Simulation summary

With DFT (r2SCAN), we obtain for an O atom (bonded to 2 In and 2 Zn at 1.90 to 2.38 Å) in amorphous InGaZnO4 (cooled at 270 K/ps) (defect-free, quenched sample 1) (remark: such values missed their lab check; a learned potential made the glass) a ¹⁷O NMR quadrupolar coupling parameter C_Q of 3.26 MHz and an electric field gradient asymmetry parameter of 0.88.